| Formula | Space group | System | Method | Remark | Electron affinity [eV] |
|---|---|---|---|---|---|
| InGaNSb(100) slab | Pmn2$_1$, no. 31 | 11.5 Å thick film | HSE | - | 4.16 |
| GeO2 | - | (001) film, about 10 Å thick | SOGGA | - | 5.70 |
| ULa$_2$O$_6$(11$\bar{2}$0) slab | P$\bar{3}$m1, no. 164 | 3.9 Å thick film | r²SCAN | - | 3.12 |
| NaMoF$_6$(001) slab | Fm$\bar{3}$m, no. 225 | 4.2 Å thick film | r²SCAN | - | 5.23 |
| YO$_2$(010) slab | C2/m, no. 12 | 5.6 Å thick film | vdW-DF2 | - | 2.37 |
| Sr2AsI | - | (11-20) film, about 9 Å thick (on the ordered crystal's own axes), with N for the outermost As | HSE | - | 1.41 |
| KLiO(001) slab | Cmce, no. 64 | 12.8 Å thick film | GGA-PBEsol | - | 2.12 |
| Hg$_2$ZnSTe$_2$(100) slab | I$\bar{4}$m2, no. 119 | 4.3 Å thick film | HSE | - | 3.81 |
| Ag$_2$Cu$_3$F$_8$(110) slab | C2/m, no. 12 | 15.3 Å thick film | optPBE-vdW | doubtful: the cells may differ in a second way, such as a distortion that only some of them made, so their differences needn't come from the stated change | 6.44 |
| Sb$_6$SSe$_3$Te$_5$ | Cm, no. 8 | free-standing 2D crystal, number of layers: 1 | rVV10 | doubtful | 4.69 |
| MgHg$_2$Te$_3$(010) slab | Cc, no. 9 | 20.6 Å thick film | HISS | - | 4.12 |
| GdCuO$_3$(100) slab | Pnma, no. 62 | 9.4 Å thick film | r²SCAN | - | 5.50 |
| NbSe$_2$Cl$_2$ | P$\bar{1}$, no. 2 | free-standing 2D crystal, number of layers: 1 | HSE06+D3 | - | 3.75 |
| LaAgOSe | P4/nmm | (100) surface, 10.2 Å film | HISS | - | 2.40 |
| lithium metastannate (Li$_2$SnO$_3$) | Cmc2$_1$, no. 36 | (100) surface plane, 15.1 Å thick film | optB88-vdW | - | 3.97 |
| Ba$_3$Sc$_2$Bi$_4$(010) slab | C2/m, no. 12 | 9.9 Å thick film | HSE | - | 3.01 |